{"formula": "Ba4PbBi2SnO12", "sg": "R-3", "xc": "DFT-r2SCAN", "contrast of the reflectance between polarisations at 555 nm [points]": 3}
{"formula": "LiCu2InS4", "sg": "I-4", "xc": "r²SCAN+rVV10", "contrast of the reflectance between polarisations at 555 nm [points]": 1}
{"formula": "In5GaO8", "sg": "F-43m", "xc": "r²SCAN+rVV10", "contrast of the reflectance between polarisations at 555 nm [points]": 0}
{"formula": "TbAl2C2", "sg": "P-3m1", "xc": "DFT-r2SCAN", "contrast of the reflectance between polarisations at 555 nm [points]": 40}